Computed values

Task: estimate the r²SCAN+rVV10 result for orthorhombic cesium lead oxide (Cs2PbO3) [Cmcm].
Answer: net magnetization 0.00 μB per atom

Task: estimate the r2SCAN result for orthorhombic magnesium zirconium oxide (Mg3ZrO5) [Cmcm].
Answer: net magnetization 0.00 μB per atom

Q: What does r²SCAN+rVV10 give for GeSe2 [P42/nmc]?
A: The net magnetization is 0.00 μB per atom.

Q: What does r²SCAN+rVV10 give for trigonal copper nickel sulfide (Cu2Ni3S4) [P321]?
A: The net magnetization is 0.00 μB per atom.

Q: What does r2SCAN give for SrInO2(NO2) [Pmmn]?
A: The net magnetization is 0.00 μB per atom.

Q: What does r2SCAN give for AcBiThO6 [Imm2]?
A: The net magnetization is 0.00 μB per atom.

Q: What does r²SCAN+rVV10 give for Ga2TaSe5 [Pc]?
A: The net magnetization is 0.00 μB per atom.

Q: What does r2SCAN give for HfCrSn2 [P4/nmm]?
A: The net magnetization is 0.00 μB per atom.